Computed values

r2SCAN with a full core hole gives an O atom (neighbours Zn at 2.00 Å (which has 4 O), In at 2.03 Å (6 O), In at 2.09 Å (5 O); 3.78 Å from the defect) at an O vacancy (charge 0; the missing O was bonded to 3 In; nearest metals In at 1.9 Å, In at 2.1 Å, In at 2.4 Å, Ga at 3.3 Å and Ga at 3.6 Å) in amorphous InGaZnO4 of low density (4.75 g/cm³) (1 eV broadening, energy scale calibrated to ZnO's measured peak) (remark: not checked against measurements; a learned potential made the glass) a peak cross-section of the O K-edge absorption (1st of 3 peaks) of 0.77 Mb, a peak cross-section of the O K-edge absorption (2nd of 3 peaks) of 0.89 Mb and a peak cross-section of the O K-edge absorption (3rd of 3 peaks) of 0.36 Mb.